We ran r2SCAN and r2SCAN+rVV10 on TiP2S6 (Fdd2, #43) and found that its highest linear electro-optical (Pockels) coefficient is 9.17 pm/V, its max. electro-optic FOM (n³r) is 171 pm/V and its maximum electro-optic figure of merit n³r/ε (ε along the field) is 12.6 pm/V.

We ran r2SCAN on Al2CO (Pna2_1, #33) and found that its highest linear electro-optical (Pockels) coefficient is 2.18 pm/V, its max. electro-optic FOM (n³r) is 25.0 pm/V and its maximum electro-optic figure of merit n³r/ε (ε along the field) is 2.17 pm/V.